HSE06 hybrid DFT predicts that a Zn_i center in diamond-cubic Ge (Fd-3m, cubic) (at the measured lattice, charge +1, spin 1/2, about Td symmetry, nucleus: Ge with 4 Ge at 2.45 to 2.51 Å and 1 Zn at 2.87 Å, 2.87 Å from the atom with the most spin, mean of 6 alike) (remark: probably depends on the cell's size; the isotropic part lacks core polarization) has a principal HFCC A(⁷³Ge), smallest in magnitude of -12.1 MHz, a ⁷³Ge principal hyperfine coupling constant of intermediate magnitude of -12.4 MHz and a principal ⁷³Ge HFCC of greatest magnitude of -12.7 MHz.